When Sb3Se2 (R-3m) (biaxially strained by -3.6% in the (0001) plane, cell otherwise fixed) is calculated with r2SCAN, the density of states within about 0.2 eV of the Fermi level is 0.500 states/eV per atom, the energy relative to the unstrained cell is 26.10 meV/atom and the mean in-plane stress, positive in tension is -4.459 GPa.
When AlAgZr2 (I4/mmm) is calculated with r2SCAN, the phonon-limited resistivity at 300 K is 28.3 μΩ cm.